DFT results

r2SCAN+rVV10 predicts that a surface Al atom (bonded to 3 O, and to N of the adsorbate; 0.3 Å above the adsorbate-free surface's top heavy atom) beside intact adsorbed SiH2(NHtBu)2 on Al2O3(0001) (α phase, clean surface) (adsorption density 0.73 nm⁻²) (remark: partly dissociated, with a bond stretched by over 18%; a bond of the surface opens) has a shortest bond length Al-O of 1.73 Å, a longest bond length Al-O of 1.74 Å and a bond length Al-N (to the adsorbate) of 1.90 Å.